Computed values

Within r²SCAN on HSE06 geometries, a defect pair of a carbon-for-oxygen substitution and a magnesium-for-hafnium substitution in monoclinic HfO2 (P2_1/c, No. 14) (charge 0, spin 1, on the O site with 3 Hf at a mean 2.08 Å, about C1 symmetry, nucleus: Mg with 6 O at 1.99 to 2.31 Å and 1 C at 2.36 Å, part of the defect, 2.36 Å from the atom with the most spin) (remark: the ground state is unsure) is found to have an atomic spin population (Voronoi partitioning) of 0.024 electrons.

Within HSE06, Co on Ti's site in rutile TiO2 (P42/mnm) (charge 0, spin 1/2, about C1 symmetry, nucleus: Co with 6 O at 1.85 to 1.91 Å, part of the defect and with the most spin) (remark: a lower, rearranged state exists) is found to have an atomic spin population (Voronoi partitioning) of 1.044 electrons, a s-projected spin magnetization within the atom's PAW sphere of 0.006 electrons, a p contribution to the site's PAW-sphere spin magnetisation of 0.013 electrons and a N_d↑ − N_d↓ in the atom's PAW sphere of 1.019 electrons.